Calculated properties

TbTiO3Cl (space group #12) / r2SCAN meta-GGA (remark: 4f levels left out) / computed bandgap 3.74 eV
U2Ir3Al (space group #166) / r2SCAN meta-GGA / maximum on-site magnetic moment 1.54 Bohr magnetons / magnetization 0.39 T / unsigned degree of spin polarisation at E_F 67 % / energy of the lowest non-ferromagnetic order relative to the ferromagnetic state 23 meV per magnetic atom
MgRuGa (space group #63) / r2SCAN meta-GGA / modulus of elasticity in shear 57 GPa / elastic modulus 136 GPa
Zr4SiC2 (space group #194), (10-12) surface plane / r2SCAN meta-GGA / E_vac − E_F 3.14 eV
LaGeS3 (space group P21/c) / HSE06 hybrid DFT / computed bandgap 2.90 eV
1T-PtS2 / r²SCANh / formation energy -0.47 eV/atom; vs measured: formation enthalpy = -0.3759 eV/atom
Mg8Au6Zn (space group #148) / r2SCAN meta-GGA / formation energy -0.51 eV/atom
TaRu2 (space group Pnma), (111) surface / r2SCAN meta-GGA / γ_surf 2.96 J/m^2
LaPdSn (space group #194) / r2SCAN meta-GGA / net magnetization 0.17 μB/atom
ZnGeTeO6 (space group #149) / r²SCAN+rVV10 / modulus of elasticity in shear 70 GPa / elastic modulus 184 GPa
Pb15TiO17 (space group #25) / r²SCAN+rVV10 / density 9.25 g/cm^3 / E_hull (compound itself excluded from the hull) 5 meV atom⁻¹ / cohesive energy E_c 4.49 eV/atom
cubic Laves phase LaAl2 (space group Fd-3m), (111) surface / r2SCAN meta-GGA / E_vac − E_F 2.67 eV
PdSnF6 (space group R-3) / HSE06 hybrid DFT / computed bandgap 4.19 eV
ZrVO4 (space group #13), (010) surface plane, on: anion, u: V 3 / r²SCAN+U with 3 eV on V / anion-site hydrogen adsorption energy ΔE_ads -1.41 eV
K2Pt2Sn (space group #15), (111) surface plane / r²SCAN+rVV10 / γ_surf 0.57 J/m^2
Er2Ir2Al (space group #71) / r2SCAN meta-GGA / modulus of elasticity in shear 48 GPa / elastic modulus 129 GPa
ZrTe3 (space group P21/m), scheme: MBD-FI, parts: layers / HSE06+TS (on r²SCAN+D4's structures) / HSE06+TS exfoliation energy 29.9 meV/Å²
Ag16Cd8IrSi7O32 (space group #1) / r2SCAN meta-GGA / volume per atom 13.7 Å^3/atom
La2ZrO5 (space group Pnma) / HSE06 hybrid DFT / computed bandgap 5.26 eV
Ba2Cu2O3 (space group #12), (201) surface plane / r2SCAN meta-GGA / γ_surf 0.61 J/m^2
Cu4SiP8 (space group #88) / r²SCAN+rVV10 / volume per atom 16.1 Å^3/atom
UFeAl (space group Amm2) / r2SCAN meta-GGA / formation energy -0.11 eV/atom; vs measured: UFeAl (P-62m): formation enthalpy = -74.1 kJ/mol (high-temperature calorimetry)
Sr8As5Br (space group #82) / r²SCAN+rVV10 / volume per atom 30.1 Å^3/atom
ZnC4O4N6H10Cl2 (space group P21/c) / HSE06+D3 / net magnetization 0.00 μB/atom
HfGe (space group #62) / r2SCAN meta-GGA / density 11.49 g/cm^3 / cohesive energy E_c 5.81 eV/atom / electronic density of states at the Fermi level N(E_F) 0.169 per eV per atom
CaPb2 (space group #141) / r²SCAN+rVV10 / modulus of elasticity in shear 18 GPa / elastic modulus 47 GPa
NbFeAl (space group #38), double counting: fixed, kelvin: 600, wavelength: 633 / r²SCAN+DMFT at 600 K with a fixed double counting / paramagnetic gap from the DMFT optics calculation 0.0 eV / DMFT reflectance at 633 nm 60 % / α(633 nm) from DMFT 75.7 per μm / ratio of DMFT to DFT optical spectral weight up to 0.5 eV 89 % / DMFT solar absorptance of a flat metal surface 38 % / DMFT-calculated visible light transmission (VLT) through a 10 nm metal layer 18 %
Hf4BN2 (space group R-3m) / r2SCAN meta-GGA / formation energy -1.32 eV/atom
Sc2CdGe2 (space group #127) / r2SCAN meta-GGA / density 5.96 g/cm^3 / E_hull (compound itself excluded from the hull) 32 meV atom⁻¹ / cohesive energy E_c 4.06 eV/atom / electronic density of states at the Fermi level N(E_F) 0.33 per eV per atom
MgTi2N3 (space group #62), (010) surface plane / RPBE (remark: on (010), O next to Ti, H to N) / DFT-RPBE energy of side-by-side H2O dissociation products -0.57 eV
ErTiSb (space group #139), (001) surface plane / RPBE / RPBE adsorption energy of O -1.597 eV
Lu7Bi8RhO32 (space group C2) / B3LYP / computed bandgap 1.42 eV